crystal; case; method; remark; result
Ge(100)-(2×1), with one H on each dimer atom, after replacing 3.1 H per nm² by Br; reaction H(surface) + HBr(g) → Br(surface) + H2(g), 1.28 nm² cell; r²SCAN+rVV10; this method missed its lab check on metals; "coverage-averaged reaction energy, 0 → this coverage -0.87 eV; average ΔE of reaction over the coverage range from 1.6 per nm² to the present coverage -0.85 eV"
β-Si3N4(10-10) with 4.5 NH2 and 4.5 NH per nm², after adsorbing 4.5 HF per nm²; reaction HF(g) → HF(surface, split or whole), 1.32 nm² cell; RPBE//r²SCAN+rVV10; not checked against measurements; "coverage-averaged reaction energy, 0 → this coverage -1.23 eV; average ΔE of reaction over the coverage range from 3.0 per nm² to the present coverage -1.20 eV"
Br-adsorbed Rh(100) (θ = 7.0 Br/nm², initially adsorbate-free surface); reaction HBr(g) → Br(surface) + 1/2 H2(g), cell area 1.15 nm²; RPBE//r²SCAN+rVV10; "r2SCAN+rVV10 missed its lab check; its electronic state is in doubt; r2SCAN+rVV10's magnetism here may be an artefact"; coverage-averaged reaction energy, 0 → this coverage -0.97 eV
GaN(10-10) with 2.0 × 10¹⁴ OH cm⁻² replaced by Br, starting from one OH per top Ga and one H per top N; reaction OH(surface) + HBr(g) → Br(surface) + H2O(g), cell area 0.99 nm²; HSE06//r²SCAN+rVV10; not checked against measurements; "coverage-averaged reaction energy, 0 → this coverage -0.61 eV; average ΔE of reaction over the coverage range from 1.0 per nm² to the present coverage -0.59 eV"
hydroxylated MgO(111), with 13.1 bridging OH per nm², after replacing 6.6 OH per nm² by F; reaction OH(surface) + HF(g) → F(surface) + H2O(g), 0.92 nm² cell; rev-vdW-DF2//r²SCAN+rVV10; not checked against measurements; "coverage-averaged reaction energy, 0 → this coverage -0.82 eV; average ΔE of reaction over the coverage range from 3.3 per nm² to the present coverage -0.75 eV"
initially clean, siloxane-capped alpha-quartz SiO2(0001) after adsorption of 2.8 × 10¹⁴ HBr molecules/cm²; reaction HBr(g) → HBr(surface, split or whole), cell area 1.44 nm²; RPBE//r²SCAN+rVV10; "not checked against measurements; a rebuilt layer, which a real surface needn't reach"; "coverage-averaged reaction energy, 0 → this coverage -0.48 eV; average ΔE of reaction over the coverage range from 1.4 per nm² to the present coverage -0.38 eV"
S-adsorbed W(110) (θ = 3.5 S/nm², initially adsorbate-free surface); reaction S(g) → S(surface), cell area 0.85 nm²; r²SCAN+rVV10; this method missed its lab check; coverage-averaged reaction energy, 0 → this coverage -6.63 eV
hydroxylated monoclinic ZrO2(001), with 7.5 bridging OH per nm², after replacing 0.9 OH per nm² by Br; reaction OH(surface) + HBr(g) → Br(surface) + H2O(g), 1.07 nm² cell; HSE06//r²SCAN+rVV10; not checked against measurements; coverage-averaged reaction energy, 0 → this coverage 0.04 eV
clean (2×2) adatom-reconstructed Si(111) surface, with rest atoms, after uptake of 2.6 Br atoms/nm²; reaction 1/2 Br2(g) → Br(surface), cell area 1.53 nm²; RPBE//r²SCAN+rVV10; r2SCAN+rVV10 missed its lab check on metals; "coverage-averaged reaction energy, 0 → this coverage -1.97 eV; average ΔE of reaction over the coverage range from 1.3 per nm² to the present coverage -2.03 eV"
initially clean hexagonal La2O3(0001) slab in which 7.5 O nm⁻² have each been replaced by 2 Cl; reaction O(surface) + 2 HCl(g) → 2 Cl(surface) + H2O(g), cell area 1.20 nm²; rev-vdW-DF2//r²SCAN+rVV10; "not checked against measurements; a rebuilt layer, which a real surface needn't reach"; "coverage-averaged reaction energy, 0 → this coverage -2.55 eV; average ΔE of reaction over the coverage range from 5.8 per nm² to the present coverage -2.27 eV"
N-adsorbed Ir(100) (θ = 3.4 N/nm², initially adsorbate-free surface); reaction NH3(g) → N(surface) + 3/2 H2(g), cell area 1.18 nm²; rev-vdW-DF2//r²SCAN+rVV10; "r2SCAN+rVV10 missed its lab check; a rebuilt layer, which a real surface needn't reach"; coverage-averaged reaction energy, 0 → this coverage 0.56 eV
F-adsorbed Ru(10-10) (θ = 17.4 F/nm², initially adsorbate-free surface); reaction 1/2 F2(g) → F(surface), cell area 0.92 nm²; RPBE//r²SCAN+rVV10; "r2SCAN+rVV10 missed its lab check; a rebuilt layer, which a real surface needn't reach; its electronic state is in doubt; r2SCAN+rVV10's magnetism here may be an artefact"; "coverage-averaged reaction energy, 0 → this coverage -2.42 eV; average ΔE of reaction over the coverage range from 13.1 per nm² to the present coverage -1.90 eV"
initially bare Pd(111), after adsorbing 1.3 F per nm²; reaction HF(g) → F(surface) + 1/2 H2(g), 0.79 nm² cell; RPBE//r²SCAN+rVV10; "r2SCAN+rVV10 missed its lab check; its electronic state is in doubt; r2SCAN+rVV10's magnetism here may be an artefact"; coverage-averaged reaction energy, 0 → this coverage 0.93 eV